According to r²SCAN on HSE06 geometries, F on O's site next to F on O's site in monoclinic ZrO2 in P21/c (charge +1, spin 1/2, on the O site with 3 Zr at a mean 2.09 Å and the O site with 3 Zr at a mean 2.09 Å, about C1 symmetry, nucleus: Zr with 7 O at 2.07 to 2.30 Å, 3.33 Å from the atom with the most spin) (remark: hardly checked against measurements for such a metal; much of the isotropic part may be the PAW potential's error; the isotropic part is numerically unsure by about 3 MHz; the orbital term is left out, and may be large; the isotropic part lacks core polarization; in a test radical the isotropic part was over 25% off the all-electron value) has an isotropic hyperfine parameter a for zirconium-91 of 10.4 MHz.
At the HSE06 level, the F–vacancy complex (F_{O}–V_{Zr}) in zircon (ZrSiO₄) (charge 0, spin 1/2, about C1 symmetry, nucleus: Zr with 8 O at 1.98 to 2.41 Å, 2.41 Å from the atom with the most spin) (remark: this charge is never the stable one; the isotropic part is numerically unsure by about 3 MHz; the isotropic part lacks core polarization) shows an isotropic hyperfine parameter a for zirconium-91 of 6.92 MHz.
According to HSE06, the Al–Zr complex (Al_{Hf}–Zr_{Hf}) in monoclinic hafnia (charge 0, spin 1/2, about C1 symmetry, nucleus: Zr with 7 O at 2.05 to 2.42 Å, part of the defect, 4.75 Å from the atom with the most spin) (remark: a lower, rearranged state exists; the isotropic part is numerically unsure by about 3 MHz; the isotropic part lacks core polarization) has an isotropic hyperfine parameter a for zirconium-91 of 0.05 MHz.
According to DD-PBE0 on HSE06 geometries, Co at the Hf position in ordered Hf₀.₅Zr₀.₅O₂ in Pc (polar orthorhombic phase, Hf and Zr in alternate (001) planes, charge -1, spin 2, about C1 symmetry, nucleus: Zr with 7 O at 2.00 to 2.29 Å, 3.54 Å from the atom with the most spin) (remark: hardly checked against measurements for such a metal; the isotropic part is numerically unsure by about 3 MHz; the isotropic part lacks core polarization) has an isotropic hyperfine parameter a for zirconium-91 of -1.96 MHz.
At the r²SCAN on HSE06 geometries level, the S–Zr complex (S_{N}–Zr_{Al}) in wurtzite aluminum nitride in P6₃mc (charge 0, spin 1, about C3v symmetry, nucleus: Zr with 4 N at 2.12 to 2.46 Å and 1 S at 2.43 Å, part of the defect and with the most spin) (remark: hardly checked against measurements for such a metal; much of the isotropic part may be the PAW potential's error; the isotropic part is numerically unsure by about 3 MHz; the orbital term is left out, and may be large; the isotropic part lacks core polarization; in a test radical the isotropic part was over 25% off the all-electron value) shows an isotropic hyperfine parameter a for zirconium-91 of 54.7 MHz.
At the HSE06 level, the As–Zr complex (As_{Si}–Zr_{Si}) in low quartz (silica) (charge 0, spin 1/2, about C1 symmetry, nucleus: Zr with 5 O at 1.92 to 2.84 Å, part of the defect, 3.25 Å from the atom with the most spin) (remark: this charge is never the stable one; the isotropic part is numerically unsure by about 3 MHz; the isotropic part lacks core polarization) shows an isotropic hyperfine parameter a for zirconium-91 of -1.05 MHz.
At the DD-PBE0 on HSE06 geometries level, the Zr–Zr complex (Zr_{Al}–Zr_{Al}) in alpha-aluminum oxide in R3̄c (charge +1, spin 1/2, about D3 symmetry, nucleus: Zr with 6 O at 2.02 to 2.16 Å, part of the defect and with the most spin, mean of 2 alike) (remark: hardly checked against measurements for such a metal; much of the isotropic part may be the PAW potential's error; the isotropic part is numerically unsure by about 3 MHz; the orbital term is left out, and may be large; the isotropic part lacks core polarization) shows an isotropic hyperfine parameter a for zirconium-91 of 39.6 MHz.